DFT results

Calculations on Si at the Al position (site 1 of 2) in TiAl<sub>2</sub>O<sub>5</sub> (Cmc2<sub>1</sub>) (1 in 12) with MACE-MPA-0+D3(BJ) (machine-learned potential) yield a substitution energy of 0.97 eV.